Calculated properties

Crystal & Symmetry & System & Method & Remark & Defect formation enthalpy ΔH$_{f}$ [eV] \\
\hline
Sb6S2Se3Te4 & P1 & neutral Sb-on-S antisite (site 1 of 2), 30-atom cell, from the pure elements & PET-OMat-S+D3(BJ) (machine-learned potential) & - & 1.18 \\
Ca2Cu4GeAs3 & P-4m2 & neutral As-on-Cu antisite (site 1 of 3), 30-atom cell, from the pure elements & r²SCAN & - & 2.13 \\
FeIr$_{3}$Zn$_{2}$ & Cmmm & neutral Zn$_{\mathrm{Fe}}$ center, 36-atom supercell, referenced to the pure elements & r²SCAN & - & 0.32 \\
Ge$_{3}$SiSn & Cm & neutral Ge$_{\mathrm{Si}}$ center (site 2 of 2), 30-atom supercell, referenced to the pure elements & GGA-PBEsol & doubtful: it relaxed to a cell whose proportions differ from the given one's by over 8% & -0.12 \\
Cr$_{2}$MnO$_{8}$Te & Cmmm & neutral V$_{\mathrm{Cr}}$ center, 24-atom supercell, referenced to the pure elements & HSE & not the ground state; doubtful: it includes the strain energy of another functional's geometry & 9.69 \\
Cd2Hg3S3Se2 & Imm2 & neutral Se vacancy (site 1 of 2), 30-atom cell, from the pure elements & GGA-PBEsol & - & 1.89 \\
AgBa$_{2}$Sr & R3m & neutral H$_{\mathrm{i}}$ center, 28-atom supercell, referenced to the pure elements & r²SCAN+SOC & doubtful: it includes the strain energy of another functional's geometry & -1.00 \\
CdPb$_{2}$Se$_{2}$Te & P$\bar{3}$m1 & neutral V$_{\mathrm{Cd}}$ center, 24-atom supercell, referenced to the pure elements & vdW-DF-cx & doubtful: it includes the strain energy of another functional's geometry & 2.14 \\
Ag$_{2}$CuSn & P4/mmm & neutral V$_{\mathrm{Cu}}$ center, 32-atom supercell, referenced to the pure elements & optB88-vdW & doubtful: it includes the strain energy of another functional's geometry & -0.13 \\
C$_{2}$Ge$_{3}$ & Imm2 & neutral H$_{\mathrm{i}}$ center, 30-atom supercell, Ge-rich conditions & PET-MAD-S 1.6 (machine-learned potential) & - & 1.13 \\
Al$_{6}$Co$_{3}$RhRu$_{2}$ & Pm & neutral Al$_{\mathrm{Ru}}$ center (site 1 of 2), 36-atom supercell, referenced to the pure elements & HSE & doubtful: it includes the strain energy of another functional's geometry & 1.92 \\
Zr2Co2Al & Immm & neutral Zr vacancy, 30-atom cell, from the pure elements & AM05 & doubtful: it includes the strain energy of another functional's geometry & 3.70 \\